V5Se2S2 (C2/m) by LDA (remark: doubtful: it includes the strain energy of another functional's geometry) → formation energy from the elements -0.95 eV per atom
Ta3NbNi2Si4 (Cm, No. 8) by LDA (remark: doubtful: it includes the strain energy of another functional's geometry) → formation energy from the elements -0.73 eV per atom
Mg3RhAg2 (P-3m1, No. 164) by r²SCAN → formation energy from the elements -0.31 eV per atom
Hf2Zr2C3 (P-1, No. 2) by MACE-MPA-0 (machine-learned potential) → formation energy from the elements -0.87 eV per atom
GaAl2P2Sb (I-4m2) by PBEsol → formation energy from the elements -0.31 eV per atom
Sr4Sb2N (I4/mmm, No. 139) by SCAN+rVV10 (remark: doubtful: it includes the strain energy of another functional's geometry) → formation energy from the elements -1.06 eV per atom
BiSb5SeTe8 (Cm, No. 8), 2D slab, 1 layer thick by r²SCAN+D3(BJ) → formation energy from the elements -0.10 eV per atom
Sn3Ge4C (R3m, No. 160) by PBEsol → formation energy from the elements 0.36 eV per atom